DFT-PBEsol predicts that the (11-20) surface of LiBiO3 in R-3c (8.1 Å film) has a surface energy of 1.17 J/m².
RPBE predicts that the (010) surface of InScN2 in Pna2_1 (3.5 Å film) (remark: doubtful: it includes the strain energy of another functional's geometry) has a surface energy of 1.24 J/m².
DFT-PBEsol predicts that the (100) surface of WSnO4 in Cmmm (10.2 Å film) has a surface energy of 1.19 J/m².
SevenNet-l3i5 (machine-learned potential) gives the (100) surface of Ni2InBi in Pmn2_1 (6.1 Å film) a surface energy of 0.88 J/m².
rev-vdW-DF2 predicts that the (110) surface of WGeSi in I4mm (9.2 Å film) (remark: doubtful: it includes the strain energy of another functional's geometry) has a surface energy of 2.15 J/m².
vdW-DF-C09 predicts that the (100) surface of In2O3 in Pbcn (8.0 Å film) (remark: doubtful: it includes the strain energy of another functional's geometry) has a surface energy of 1.44 J/m².
DFT-PBEsol predicts that the (10-10) surface of alpha-Zr (11.0 Å film) has a surface energy of 1.82 J/m². In the lab, Zr (α (hcp), P63/mmc) shows a mean surface energy of 1.9 J/m².
DFT-r2SCAN gives the (110) surface of NaCl-type BaSe (18.9 Å film) (remark: doubtful: it includes the strain energy of another functional's geometry) a surface energy of 0.68 J/m².